DFT results

Compound, Space group, Functional, Lattice constant a [Å], Lattice constant c [Å]
Mg2Mn2RuAu, P6222, DFT-PBE, 5.317, 13.23